DFT results

CH$_2$C(O)CHC/Ni$_2$Al$_3$(10-11) (Al-terminated) by optB88-vdW//rev-vdW-DF2 (remark: the same calculation in rev-vdW-DF2 missed its lab check) -> ΔE$_{form}$ with CH$_4$, H$_2$O and H$_2$ gases as the energy reference 2.42 eV
the gas-phase abstraction Si(OCH3)4 + O → Si(OCH2)(OCH3)3 + OH by PW6B95-D3(BJ)//ωB97X-D3(BJ) (remark: the same calculation in ωB97M-V missed its lab check on activation energies) -> transition-state enthalpy relative to the separated reactants at 298 K for the triplet pathway -8.9 kJ/mol
the product complex of the gas-phase silylation TaH3Cp2 + SiH4 → TaH3(SiH3)Cp + CpH, singlet by ωB97X-D3(BJ) -> length of the Ta–C bond that is cleaved in the reaction 2.28 angstrom, Mayer bond order of the Ta–C bond broken in the reaction 2.40, length of the H–Si bond that is cleaved in the reaction 2.99 angstrom, Mayer bond order of the H–Si bond broken in the reaction 0.00, Ta-Si internuclear distance for the bond formed in going from reactants to products 2.70 angstrom, Mayer bond index of the Ta-Si bond that the reaction creates 0.46
amorphous In-Zn oxide (In:Zn = 2:1), O atom (bonded to 2 In and 2 Zn; 2.63 Å from the defect) at interstitial H (charge -1; as H on metal; nearest metals In at 2.0 Å, In at 2.1 Å, In at 2.8 Å, In at 3.0 Å and Zn at 3.0 Å) by r2SCAN meta-GGA (remark: not checked against measurements; a learned potential made the glass; usually not the lowest form at this charge; includes a lasting rearrangement of the glass; without the cell's charged background, about 0.2 eV higher per unit of positive charge; with the core hole its sign may differ) -> O 1s XPS binding energy shift (initial-state approximation) referenced to the mean of all O sites in the defect-free film 0.19 eV, initial-state contribution to the O 1s binding energy shift, referenced to the same atom with no defect present 0.07 eV
amorphous Hf2Si2O5N2, one H2 molecule by PBE0-D3(BJ) on r2SCAN+rVV10 geometries (remark: not checked against measurements; a learned potential made the glass; in some cells what the saddle joins is unconfirmed, or the barrier is only a lower bound for its path) -> median permeation barrier over 5 cells (highest point on the lowest-barrier path through the glass, relative to the free gas) 0.97 eV, median diffusion barrier over 5 cells (highest point on the lowest-barrier path through the glass, relative to the lowest-energy site) 1.12 eV
IGZO (P2/m), Vac$_{Zn}$-N$_{O}$ pair, ordered cation arrangement, on O coordinated by 3 In and 1 Zn at 2.12 Å on average, and after one-electron capture on O coordinated by 2 Ga and 2 Zn at 1.99 Å on average, magnetization 0 μB in charge state +3, 1 μB in charge state +2 by HSE06 hybrid DFT (remark: it has rearranged away from the named sites; the same atoms are lower as another defect; such values missed their lab check) -> relaxation energy in charge state +3, from the equilibrium geometry of charge state +2 1.44 eV, Huang–Rhys factor S for relaxation in charge state +3 from the geometry of charge state +2 42, effective phonon frequency ħΩ for charge state +3 in the +3/+2 configuration coordinate diagram 31 meV, effective phonon frequency ħΩ for charge state +2 in the +3/+2 configuration coordinate diagram 35 meV
O vacancy near the amorphous HfO$_2$/amorphous Al$_2$O$_3$ interface, d$_{int}$ = 5.0 Å (in a-Al$_2$O$_3$, from interface #1) by HSE06 hybrid DFT (remark: one site in one model; a metastable level; includes a wider rearrangement of the stack; an unsure charge correction; this method missed its lab check) -> (+1/0) charge transition level above the a-HfO$_2$ VBM 3.24 eV
a-SiO$_2$ bearing 4.1 Si–CH$_3$ groups per nm², one impact of a neutral 25 eV H atom, incident normal to the surface, aimed at a point 0.1 Å from the highest Si atom, on a line 1.28 Å from H 1.7 Å above the top and 1.40 Å from C 0.8 Å above the top, slab at 0 K, depths below the host's highest atom, with negative values above it by r2SCAN molecular dynamics (remark: the pseudopotentials make the closest collision's repulsion too low; one trajectory, not a mean; a learned potential made the glass) -> E$_{kin}$ of the slab at 52.4 fs 1.53 eV
the reaction CH2C(CH2)NC* → CH2CCH2* + CN* on Ni-terminated δ-Ni2Si(100) (axes b < a < c) precovered with 8.6 SiCl per nm², 1.05 nm² cell by harmonic transition-state theory on r2SCAN+rVV10//rev-vdW-DF2 (remark: the same calculation in rev-vdW-DF2 missed its lab check on clean surfaces' barriers; the layer has a lower arrangement that the search missed; the layer rearranges into a higher form than its reference, and a lower one may exist) -> lg(k$_{fwd}$/s⁻¹) at 200 °C -5.9, lg(k$_{fwd}$/s⁻¹) at 300 °C -2.9, lg(k$_{fwd}$/s⁻¹) at 400 °C -0.8
amorphous InGaZnO_x (In/Ga/Zn molar ratio 1/4/1), O atom (bonded to 2 Ga and 1 Zn; 2.60 Å from the defect) at an O vacancy holding one H (charge -1; as H on metal; the missing O was bonded to 1 In and 2 Ga; nearest metals Ga at 1.8 Å, Ga at 2.0 Å, In at 2.5 Å, Zn at 3.3 Å and Ga at 3.4 Å) by r2SCAN meta-GGA (remark: not checked against measurements; a learned potential made the glass; it may ionize in a larger cell; metals trap two of the electrons, and in HSE06 such forms are almost never as stable as charge +1; without the cell's charged background, about 0.2 eV higher per unit of positive charge; with the core hole its sign may differ) -> O 1s XPS binding energy shift (initial-state approximation) referenced to the mean of all O sites in the defect-free film 0.07 eV, initial-state contribution to the O 1s binding energy shift, referenced to the same atom with no defect present 0.09 eV
amorphous gallium-zinc oxide (2:1 Ga:Zn), Zn atom (with a share of the trapped electrons; neighbours O at 1.95, 1.98 and 2.06 Å; nearest metal Ga at 2.31 Å; 2.45 Å from the defect) at interstitial H (charge -1; as a hydroxyl; nearest metals Zn at 2.2 Å, Zn at 2.5 Å, Ga at 2.5 Å, Ga at 2.7 Å and Ga at 2.7 Å) by r2SCAN meta-GGA (remark: a learned potential made the glass; the structure isn't a minimum in HSE06; metals trap two of the electrons; includes a lasting rearrangement of the glass) -> change in atomic-sphere s occupancy Δn$_s$ (same atom, with the defect minus without) 0.11
ordered Hf$_{0.5}$Zr$_{0.5}$O$_2$ (Pc), H$_{i}$-C$_{O}$ pair, O site, CN = 2 Hf + 2 Zr, ⟨d⟩ = 2.19 Å, M = 1 μB (q = 0) and 0 μB (q = -1), metastable geometry for q = 0 by HSE06 hybrid DFT (remark: one charge is never the lowest (negative U); such barriers missed their lab check, and real ones can be far lower) -> electron capture barrier E$_b$ (classical, CCD, initial charge state q = 0) 1.01 eV, Marcus-theory energy barrier to electron capture, initial charge 0 1.03 eV